## NY3Zn (space group Pnma), neutral zinc-site vacancy, Zn-rich chemical potentials
DFT-r2SCAN results
formation energy without structural relaxation: 2.80 eV

## MoS4W (space group P-3m1), nitrogen at the sulfur position, 2d (1/3, 2/3, z) with z = 0.94
r²SCAN+rVV10 with HSE06 band edges results
acceptor ionization energy (-/0): 0.47 eV
acceptor level (-/0) below E_c: 0.88 eV